Q: What does r²SCAN on HSE06 geometries give for a substitutional B impurity at the Si site next to Si on the N site in β-Si3N4 (charge +1, spin 1/2, on the N site with 3 Si at a mean 1.73 Å, about C1 symmetry, nucleus: B with 3 N at 1.51 to 1.55 Å and 1 Si at 2.17 Å, part of the defect, 2.17 Å from the atom with the most spin)?
A: The ¹¹B nuclear quadrupole coupling eQV_zz/h is 1.74 MHz and the local spin population from Voronoi analysis is 0.139 electrons.

Task: estimate the r²SCAN on HSE06 geometries result for a substitutional S impurity at the N site next to a B-site vacancy in c-BN (charge +1, spin 1/2, about Cs symmetry, nucleus: B with 4 N at 1.54 to 1.56 Å, 1.54 Å from the atom with the most spin, mean of 2 alike) (remark: may be spin-contaminated).
Answer: ¹¹B nuclear quadrupole coupling eQV_zz/h -0.21 MHz and local spin population from Voronoi analysis -0.007 electrons

Task: estimate the HSE06 result for B on C's site next to interstitial C in C in Fd-3m (charge 0, spin 1/2, about Cs symmetry, nucleus: B with 5 C at 1.54 to 1.89 Å, part of the defect, 1.54 Å from the atom with the most spin).
Answer: ¹¹B nuclear quadrupole coupling eQV_zz/h 1.78 MHz, electric field gradient asymmetry parameter 0.30, local spin population from Voronoi analysis 0.008 electrons, s-projected spin magnetization within the atom's PAW sphere -0.003 electrons and integrated p spin density inside the atomic PAW sphere -0.004 electrons

Task: estimate the HSE06 result for a substitutional Al impurity at the Si site next to a substitutional B impurity at the Si site in sinoite (Si2N2O) (charge -1, spin 1/2, about C1 symmetry, nucleus: B with 1 O at 1.46 Å and 3 N at 1.57 to 1.62 Å, part of the defect, 1.62 Å from the atom with the most spin).
Answer: ¹¹B nuclear quadrupole coupling eQV_zz/h 0.55 MHz, electric field gradient asymmetry parameter 0.72, local spin population from Voronoi analysis -0.011 electrons, s-projected spin magnetization within the atom's PAW sphere -0.004 electrons and integrated p spin density inside the atomic PAW sphere -0.013 electrons